RS-DDH gives Rb5AuO2Te (P4/mmm, no. 123) a strong optical absorption onset E_onset at 10 μm⁻¹ of 4.624 eV, a spectral reflectance at 589 nm of 7.782 %, a 589 nm refractive index of 1.774, an extinction coefficient at 589 nm of 0.000, a 193 nm refractive index of 2.149 and an extinction coefficient at 193 nm of 0.824.